Simulation summary

## Ca₂MnSeO₆ (I4/m)
PET-OMat-S (machine-learned potential) results
remark: not the ground state
volume: 11.7 Å³ per atom